| crystal | symmetry | system | theory | remark | result |
|---|---|---|---|---|---|
| beta-Ga2O3 | C2/m | N on O's site next to a vacancy of O, charge +1, on the Ga site with 4 O at 1.84 to 1.87 Å, the O site with 4 Ga at 1.87 to 2.08 Å and the O site with 4 Ga at 1.87 to 2.08 Å | r2SCAN meta-GGA | such values missed their lab check, which had only other elements | initial-state Ga 2p core-level binding energy shift relative to the pristine crystal for an atom 4.9 Å from the defect center 0.71 eV |
| zinc-blende GaP | F-43m | interstitial P, charge -1 | r2SCAN meta-GGA | such values missed their lab check, which had only other elements | initial-state Ga 2p core-level binding-energy shift relative to the perfect crystal, averaged over 2 atoms 4.4 Å from the defect center -0.17 eV; initial-state Ga 2p core-level binding-energy shift relative to the perfect crystal, averaged over 2 atoms 4.5 Å from the defect center -0.21 eV; initial-state Ga 2p core-level binding-energy shift relative to the perfect crystal, averaged over 2 atoms 5.9 Å from the defect center -0.47 eV |
| wurtzite GaN | P63mc | Ge on Ga's site next to a vacancy of Ga, charge -2 | r2SCAN meta-GGA | such values missed their lab check, which had only other elements | mean Ga 2p BE shift vs. defect-free bulk in the initial-state approximation (2 atoms 2.7 Å from the defect centre, lower-valued of 2 groups at this distance) -0.95 eV; Ga 2p BE(defective) − BE(pristine), initial state only, 2-atom mean for the higher-valued of 2 kinds of site at 2.7 Å from the defect centre -0.83 eV; initial-state Ga 2p core-level binding-energy shift relative to the perfect crystal, averaged over 2 atoms 3.5 Å from the defect center -1.09 eV; initial-state Ga 2p core-level binding energy shift relative to the pristine crystal for an atom 3.9 Å from the defect center -1.08 eV; initial-state Ga 2p core-level binding-energy shift relative to the perfect crystal, averaged over 2 atoms 4.2 Å from the defect center -1.11 eV; initial-state Ga 2p core-level binding-energy shift relative to the perfect crystal, averaged over 2 atoms 4.5 Å from the defect center -1.09 eV |
| ZB gallium(III) arsenide | - | vacancy-Si pair (V_As–Si_Ga), charge 0 | r2SCAN meta-GGA | such values missed their lab check, which had only other elements; one k-point can split like atoms by about 0.3 eV | initial-state Ga 2p core-level binding energy shift relative to the pristine crystal for an atom 5.8 Å from the defect center -0.19 eV |